Computed values

## InAlP2 (P-4m2), Cr on In's site
HSE06 results
nearest-neighbour Cr–P distance, charge state -2: 2.46 Å
distance of the Cr atom from the lattice site, charge -2: 0.02 Å